Pd$_5$Zn$_3$ [Cmmm] | DFT-r2SCAN | density of electronic states g(E) within roughly 0.2 eV on either side of the Fermi level: 0.311 states/eV per atom
Pt$_7$Y [Fm$\bar{3}$m] | DFT-r2SCAN (remark: doubtful) | density of electronic states g(E) within roughly 0.2 eV on either side of the Fermi level: 0.954 states/eV per atom